According to CCSD(T)//ωB97X-D3(BJ), gaseous Sn(NHMe)(NEtMe) (name: (ethylmethylamido)(methylamido)tin) (remark: not checked against measurements) has an IE_v of 7.69 eV, an adiabatic ionization energy (AIE) of 7.26 eV, an adiabatic EA of 0.28 eV and a vertical detachment energy of the anion of 0.67 eV.

According to detailed balance with unit sticking on r2SCAN+rVV10//rev-vdW-DF2, W(C₆H₆)₂ on Si-terminated tetragonal WSi₂(112) (remark: the same calculation in rev-vdW-DF2 missed its lab check on binding energies) has a base-10 logarithm of the desorption rate constant in s⁻¹ at 200 °C of 3.8.

At the DD-PBE0 on HSE06 geometries level, Bi on Si's site next to interstitial Si in diamond cubic Si (Fd-3m) (charge 0, spin 1/2, about Cs symmetry, nucleus: Bi with 5 Si at 2.53 to 3.06 Å, part of the defect and with the most spin) (remark: the isotropic part lacks core polarization) shows a Fermi contact hyperfine coupling of ²⁰⁹Bi of -595 MHz and an anisotropic ²⁰⁹Bi hyperfine constant b (A∥ = a + 2b) of 402 MHz.

According to r2SCAN ΔSCF, a Be–Ge defect pair (Be_Ga–Ge_Ga) in GaN (charge 0, atom: Ge with 4 N at 1.86 to 1.91 Å, part of the defect) (remark: such values missed their lab check) has a Ge 2p BE shift referenced to the germanium-on-gallium defect with charge +1 of -0.50 eV, a Ge 2p BE shift due to initial-state effects, relative to the Ge-on-Ga defect at q = +1 of -0.51 eV and a final-state contribution to the Ge 2p core-level shift relative to Ge on the Ga site in charge state +1 of 0.01 eV.

At the HSE level, interstitial O near the interface of amorphous Al2O3 on amorphous In3GaZn2O8 (2.7 Å into the amorphous In3GaZn2O8 from interface 1, bonded to 1 In + 1 O + 1 Zn at charge +1, bonded to 2 Ga + 1 In at charge -2) (remark: one site in one model; the glass itself may hold the carrier; the defect moves or rebonds away from this site; not converged with the cell's size; its depth differs with its charge; this method missed its lab check) shows an E(+1/0) − E_V, with E_V of amorphous In₃GaZn₂O₈ of 1.39 eV, a (+1/0) charge transition level below the CBM of amorphous In₃GaZn₂O₈ of 0.87 eV, an E(+1/0) − E_V, with E_V of amorphous Al₂O₃ of 1.22 eV and a (+1/0) charge transition level below the CBM of amorphous Al₂O₃ of 4.21 eV.

At the RPBE on r2SCAN geometries level, Zn diffusion by exchange with a vacancy in MoP (P-6m2) (on the Mo sublattice, in a pair with one Mo vacancy) (remark: the same calculation in r2SCAN missed its lab check; a structure wasn't relaxed in its final electronic state; a saddle isn't fully relaxed) shows a Q at fixed vacancy concentration of 3.42 eV.

At the HSE06 on r2SCAN geometries level, an O atom (bonded to 3 In; 3.70 Å from the defect) at an O vacancy holding one H (charge +1; as H on metal; the missing O was bonded to 4 In; nearest metals In at 2.3 Å, In at 2.4 Å, In at 2.5 Å, In at 2.6 Å and In at 3.5 Å) in In₂O₃ (amorphous) (remark: such values missed their lab check; a learned potential made the glass) shows a NQCC C_Q for ¹⁷O of 4.83 MHz.

At the RPBE//rev-vdW-DF2 level, SiH₂I₂* on Si-terminated NbSi₂(10-12) precovered by CH₃* at 7.8 nm⁻² (1.53 nm² of surface per periodic cell) (remark: the same calculation in rev-vdW-DF2 missed its lab check on clean surfaces; the surface itself rearranges; an adsorbed state may be short-lived; it may split as it lands; an adsorbate has partly split; may include a further rebuilding of the surface; it binds differently on the clean surface) shows an E_ads − E_ads(clean surface), positive if weaker of 0.55 eV.

According to DFT-LDA, monoclinic P21/c Hf₀.₅Zr₀.₅O₂ co-doped with La (9.38%) and P (9.38%) on the cation sublattice (relaxed lattice parameters and positions (zero stress), one Hf₁₃Zr₁₃La₃P₃O₆₄ SQS, no configurational averaging) has a mean static dielectric constant at fixed strain of 20.7, a lowest principal clamped static permittivity ε^S of 17.8, a median principal value of the static relative permittivity tensor, constant strain of 19.4 and a greatest principal value of the static relative permittivity tensor at zero strain change of 24.9.

According to r2SCAN+rVV10, the band of the antisymmetric Si-C stretch of CH3 bonded to Si (mixed with the rock of CH3 bonded to Si; 2 modes per cell) at the reacting site before the step O-SiMe3* + AlCl3 → O-AlCl2* + SiMe3Cl (earlier: SiMe3(NMe2) binds at O-H and loses NMe2 as HNMe2) on α-cristobalite SiO2(101) with 4.9 single silanols per nm² (1.6 nm² cell) (remark: less sure, as it couples to atoms that were held) has an assigned motion's contribution to the vibrational band of 40 %.

At the optB88-vdW//rev-vdW-DF2 level, the reaction Al(CH3)3* → Al(CH3)2* + CH3* on Al-terminated RuAl(100) precovered with 6.5 CH3 per nm² (1.07 nm² cell) (remark: the same calculation in rev-vdW-DF2 missed its lab check on clean surfaces' barriers; the layer rearranges into a higher form than its reference, and a lower one may exist; an adsorbed state may be short-lived; only an estimate, as no saddle converged) shows an E_a,rev (from separately adsorbed products) of 0.67 eV.

According to r2SCAN+rVV10, a shorted capacitor of wurtzite Al0.86Sc0.14N (0001) between Al(111) electrodes (8 cation planes thick, ordered alloy with zigzag chains of the rarer cation, fcc Al strained to fit the film, abrupt single-domain model, planes counted from the interface that the polarization points away from) (remark: not checked against measurements; an electrode reconstructed) has a PDOS of cation plane 7 at the Fermi level of 0.0055 per eV per cation and a PDOS of cation plane 8 at the Fermi level of 0.039 per eV per cation.

According to HSE06 on r2SCAN geometries, a Ga atom (bonded to 4 O; 3.78 Å from the defect) at interstitial H (charge +1; as a hydroxyl; nearest metals Ga at 2.3 Å, Zn at 2.4 Å, Zn at 2.5 Å, Zn at 2.5 Å and Ga at 2.9 Å) in amorphous InGaZnO4 of low density (5.53 g/cm³) (remark: such values missed their lab check; a learned potential made the glass) has a C_Q(⁷¹Ga) of 25.0 MHz.

According to HSE, a bismuth dopant on an aluminum site in InAlP₂ (P4̄m2) (chemical potentials referenced to the elemental phases) (remark: not checked against measurements) has an energy of defect formation with the Fermi level at the gap centre of 3.03 eV, a lowest-formation-energy charge state at midgap of 0.00 e, a defect formation energy of the +2 charge state for E_F at the valence band edge of 1.71 eV, a defect formation energy of the +1 charge state for E_F at the valence band edge of 2.12 eV and a defect formation energy of the 0 charge state for E_F at the valence band edge of 3.03 eV.

According to HSE06-D3(BJ) on r2SCAN+rVV10 geometries, an antiparallel bilayer of GaSe-type AlSe on GaSe sliding from AbbA BaaB to AbbA CbbC stacking (atomic planes listed from the bottom, A/B/C for anions, layers strained to share one in-plane unit cell) (remark: not checked against measurements) has a change in the electrostatic potential jump, upper minus lower vacuum of 15.4 mV and a 2D switchable OOP polarization (half the absolute change in dipole moment per area) of 0.068 pC/m.

According to HSE06-D3(BJ)//r2SCAN+rVV10, the reaction O-H* + InMe3 → O-InMe2* + CH4 (first ligand exchange) on Ge(100)-(2×1), OH + H on every dimer, non-alternating (all OH on the same side of the dimer row) (cell cross-section 1.28 nm² parallel to the surface) (remark: r2SCAN+rVV10 missed its lab check on barriers) has an activation energy from the adsorbed state of 0.86 eV, a transition-state energy relative to the separated reactants of -0.21 eV, a ΔE‡_rev (adsorbed products) of 1.67 eV and an overall energy barrier including desorption (largest rise from any state to a later one) of 0.86 eV.

According to PBEsol on HSE06 geometries, a Ca–H defect pair (Ca_Ga–Hᵢ) in monoclinic Ga₂O₃ (charge +1, spin 1/2, on the Ga site with 6 O at a mean 2.00 Å, about C1 symmetry, nucleus: Ga with 4 O at 1.80 to 1.90 Å, 1.9 Å from the atom with the most spin) (remark: the isotropic part lacks core polarization) has an isotropic hyperfine parameter a(⁶⁹Ga) of -55.2 MHz and an axial hyperfine coupling constant b of ⁶⁹Ga (with A∥ = a + 2b) of 1.64 MHz.

At the r2SCAN ΔSCF on r2SCAN+rVV10 geometries level, a surface Cu atom (bonded to 9 Cu, and to 2 C of the adsorbate; 0.2 Å above the adsorbate-free surface's top heavy atom) beside intact adsorbed (1,3-cyclohexadiene)(methylcyclopentadienyl)iridium on bare Cu(111) (coverage 0.67 per nm²) (remark: its lab check passed, but had no case like this; partly dissociated, with a bond stretched by over 18%) shows a Cu 2p3/2 BE (vs. E_F, one-point calibration to experiment) of 932.76 eV, a ΔE_B(Cu 2p3/2) relative to the substrate line of -0.05 eV, a Cu 2p3/2 BE shift from the substrate line (initial-state part only) of -0.10 eV and a Cu 2p3/2 XPS shift due to final-state effects, measured from the substrate's own peak of 0.05 eV.

According to r2SCAN+rVV10, Ti-doped 2H-MoTe₂ (P63/mmc) with 4.17% of Mo sites substituted (5.4×10²⁰ cm⁻³) (bulk layered crystal, periodic array of neutral dopants, at the undoped r2SCAN+rVV10 lattice, site symmetry mm2) (remark: not checked against measurements; another form is close in energy, and other methods may prefer it) has an average Ti nearest-neighbor distance of 2.746 Å, a smallest interatomic separation between Ti and its nearest neighbors (NN) of 2.737 Å, a longest first-neighbour distance around the titanium atom of 2.765 Å, a shift of Ti away from its nominal lattice site of 0.04 Å, a total magnetic moment per dopant of 1.98 μ_B and an average bond length of the replaced host atom before doping of 2.722 Å.

At the LAK on r2SCAN geometries level, an In atom (bonded to 5 O; 3.76 Å from the defect) at an O vacancy (charge +2; the missing O was bonded to 2 In and 1 Ga; nearest metals In at 2.2 Å, In at 2.3 Å, Ga at 2.8 Å, Ga at 3.3 Å and Ga at 3.5 Å) in a-InGaO (In:Ga = 1:2) (remark: such values missed their lab check, which had only other elements; a learned potential made the glass; includes a lasting rearrangement of the glass) shows a C_Q(¹¹⁵In) of 202 MHz.

According to optB88-vdW//rev-vdW-DF2, atomic Cl adsorbed on Si-terminated C54-TiSi2(111) precovered with 1.7 C6H6 per nm² (1.82 nm² of surface per periodic cell) (remark: the same calculation in rev-vdW-DF2 missed its lab check on clean surfaces; the clean surface's cell may differ in width) has an E_ads − E_ads(clean surface), positive if weaker of -0.11 eV.

According to DD-r2SCAN, substitutional Ir on the Zr site (Ir_Zr) in monoclinic ZrO₂ (P2₁/c) (total magnetic moment 0 μB for q = -1 and 1 μB for q = -2) (remark: a lower electronic state was found; one charge is never the lowest (negative U); from an extrapolated curve; such values missed their lab check) has a reorganisation energy λ for q = -2, starting at the q = -1 equilibrium geometry of 1.89 eV.

According to unimolecular rate theory on PBE0-D3(BJ), gaseous Al(N(CH3)2)2(CH3) (10 Pa in N₂ diluent (100 Pa)) (remark: the same calculation in ωB97M-V missed its lab check on main-group rates) has a log10(k_tot/s⁻¹) for one-step unimolecular decomposition at 300 °C of -2.2 and a log10(k_tot/s⁻¹) for one-step unimolecular decomposition at 400 °C of 0.1.

According to PBEsol at r2SCAN's lattice, a Mg–Si defect pair (Mg_Ga–Si_Ga) in GaP (charge 0, Cs symmetry, local vibrational mode: the 2nd highest of 4 found about its light atoms) has a vibrational wavenumber in the harmonic approximation using a cell with 64 sites and a single k point of 444 1/cm.

According to RPBE//rev-vdW-DF2, the reaction Mo(PF3)* → Mo* + PF3* on Mo/Si-terminated tetragonal MoSi2(110) (remark: a ligand is bound by another atom than usual; the saddle has no imaginary mode on a rigid slab) has an E_TS − E_IS, with the adsorbed reactant as initial state of 0.07 eV.

According to HSE, substitutional vanadium on the Ta site in Ta₃N₅ (Cmcm) (site 8f (6 × N, mean bond length 2.09 Å)) (remark: this method missed its lab check on levels) has a ZPL for capture of a valence-band hole (initial charge state -1) of 1.41 eV, a structural relaxation energy after a defect of charge -1 captures a hole of 0.68 eV, a mean phonon energy E_ph for capture of a hole by the -1 charge state of 71 meV, a Huang–Rhys factor (lower bound) for hole capture in the -1 charge state of 9.6, a ΔE_b (classical, nonradiative hole capture, q = -1) of 0.20 eV and an E_em (radiative h⁺ capture, initial charge -1) of 0.73 eV.

At the r2SCAN+rVV10 level, a single W adatom on Al(111) with Ru in a quarter of its top layer (remark: not checked against measurements; the adatom is metastable, as it's lower once it enters or rearranges the surface; the adatom is partly embedded, or the surface buckles under it; functionals disagree on its spin; the added element's arrangement is assumed) shows a ΔE_hop, easy direction of 2.624 eV.

At the r2SCAN+rVV10 level, a surface Si atom (bonded to 3 N, and to O of the adsorbate; 1.8 Å below the adsorbate-free surface's top heavy atom) beside reacted O3 (split into H2NO (with NH2 from the slab, with no bond to the surface) and O2 (on Si)) on (10-10) surface of β-Si₃N₄ with NH₂ and NH coverages of 4.5 and 4.5 nm⁻² (adsorbate coverage of 0.76 per nm²) (remark: other products may be lower) shows a shortest Si–N bond of 1.71 Å, a largest bonded Si–N distance of 1.72 Å and a d(Si–O_ads) of 1.70 Å.

According to r²SCAN, an O atom (of a hydroxyl; neighbours Zn at 2.06 Å (which has 4 O), In at 2.28 Å (5 O), In at 2.38 Å (5 O); H at 0.981 Å; 0.98 Å from the defect) at interstitial H (charge +1; as a hydroxyl; nearest metals Zn at 2.4 Å, In at 2.7 Å, In at 2.7 Å, Zn at 2.9 Å and Zn at 3.0 Å) in a-In–Ga–Zn–O with cation ratio In:Ga:Zn = 2:1:3 (remark: such values missed their lab check; a learned potential made the glass) has a NQCC C_Q for ¹⁷O of -5.68 MHz and an EFG asymmetry parameter η of 0.55.

At the r2SCAN+rVV10//rev-vdW-DF2 level, the elementary step HCN* → CH* + N* on N-covered Ir(111) with 3.9 preadsorbed N atoms per nm² (1.03 nm² of surface per periodic cell) (remark: the same calculation in rev-vdW-DF2 missed its lab check on clean surfaces' barriers; the barrier may be too high, as the path starts above the reactants' lowest state; the layer rearranges into a higher form than its reference, and a lower one may exist) shows an E_TS − E_IS, with the adsorbed reactant as initial state of 1.30 eV, an E_a,rev (from separately adsorbed products) of 1.69 eV and an E_TS(covered) − E_TS(clean), both relative to the gas phase of 0.87 eV.

At the r2SCAN+rVV10//rev-vdW-DF2 level, the reaction Rh(CH2CHCH2)(CO)2* → Rh(CO)2* + CH2CHCH2* on Si-terminated MnP-type RhSi(011) (axes b < a < c) precovered with 3.8 CH2CHCH2 per nm² (1.58 nm² of surface per periodic cell) (remark: the same calculation in rev-vdW-DF2 missed its lab check on clean surfaces' barriers; the layer has a lower arrangement that the search missed; the saddle has no imaginary mode on a rigid slab; the surface itself rearranges; any barrier to entering the layer is left out) shows an apparent activation energy relative to the gas-phase reactant of -1.61 eV.

According to RPBE//rev-vdW-DF2, the dissociation of adsorbed SiH₂Cl₂ into adsorbed SiH₂Cl and adsorbed Cl on the Si-terminated (111) surface of NiSi₂ precovered with 8.7 Cl per nm² (1.15 nm² of surface per periodic cell) (remark: the barrier may be too high, as the path starts above the reactants' lowest state; the surface itself rearranges; the layer rearranges into a higher form than its reference, and a lower one may exist) has an apparent activation energy relative to the gas-phase reactant of 4.68 eV.